DFT results

B2 Ba2 Ni1 O6 [C2/m, no. 12] by r²SCAN+U and HSE06 -> static dielectric constant 11
SrCaMg2F8 [I-4] by r2SCAN -> static dielectric constant 13
Ba1 Cu1 Sc1 Se3 [Cmcm, no. 63] by r2SCAN -> static dielectric constant 19
Ba3Lu4O9 [R3] by r2SCAN -> static dielectric constant 28
Ba3 Mo1 O9 Sc2 [P-3m1, no. 164] by r2SCAN -> static dielectric constant 38
La1 P2 [Cc, no. 9] by r2SCAN -> static dielectric constant 22
MnGa2Se4 [I-42m] by r²SCAN and PBEsol+U -> static dielectric constant 10
Sr3V2O6 [P-1] by r²SCAN+U and PBEsol+U -> static dielectric constant 17
Be1 Cs1 F3 [Pnma, no. 62] by r2SCAN -> static dielectric constant 5
Sr3Cu2Sc2O5S2 [I4/mmm] by r2SCAN -> static dielectric constant 46
Ag1 Ga1 S4 Zn2 [I-42m, no. 121] by r2SCAN -> static dielectric constant 9
La1 S6 Sc3 [P2_1/m, no. 11] by r2SCAN -> static dielectric constant 19
F5 Ni1 Zn1 [C2/c, no. 15] by r²SCAN+U and HSE06 -> static dielectric constant 7
Rb3BAs2 [C2/c] by r²SCAN and r²SCAN+rVV10 -> static dielectric constant 8
Cr1 Mo1 O4 [I4_1md, no. 109] by r²SCAN+U and HSE06 -> static dielectric constant 21
BiAlSe3 [Ama2] by r²SCAN and r²SCAN+rVV10 -> static dielectric constant 15
Hf3 N4 [R-3m, no. 166] by r2SCAN -> static dielectric constant 62; vs experiment: Hf3 N4 (amorphous): static permittivity = 30 (film, grown by atomic layer deposition)
B3 Ba5 C1 N1 O9 [C222_1, no. 20] by r2SCAN -> static dielectric constant 12
As1 Br1 Hg3 S4 [P6_3mc, no. 186] by r2SCAN -> static dielectric constant 16
saltonseaite (K3NaMnCl6) [R-3c, no. 167] by r²SCAN+U+rVV10 and HSE06 -> static dielectric constant 6
olivine-type Mg2SiS4 by r2SCAN -> static dielectric constant 9
SrZnOTe [P63mc] by r2SCAN -> static dielectric constant 11
Ag2 Hg1 I2 S1 [Cmc2_1, no. 36] by r²SCAN and r²SCAN+rVV10 -> static dielectric constant 9
Cl4 Co1 Cs2 [Pnma, no. 62] by r²SCAN+U+rVV10 and HSE06 -> static dielectric constant 6
Bi1 Rh1 S1 [P2_13, no. 198] by r2SCAN -> static dielectric constant 32
Cs1 Te3 Y1 Zn1 [Cmcm, no. 63] by r²SCAN and r²SCAN+rVV10 -> static dielectric constant 11
ZnRh2O4 [Fd-3m] by r2SCAN -> static dielectric constant 11
Ga2 In1 Mo1 O6 [C2/c, no. 15] by r²SCAN+U and HSE06 -> static dielectric constant 9
β-Cs2SO4 by r2SCAN -> static dielectric constant 7
Cl2 Ni7 O18 Te6 [R-3, no. 148] by r²SCAN+U and HSE06 -> static dielectric constant 8
SnTaV3O12 [R3c] by r2SCAN -> static dielectric constant 15
Al1 Pt2 Sb1 Ti2 [I-42d, no. 122] by r2SCAN -> static dielectric constant 24